DFT results

With DFT-PBEsol, we obtain for C2 Ca1 N2 Pt1 in C2/m a calculated density of 4.73 g cm⁻³.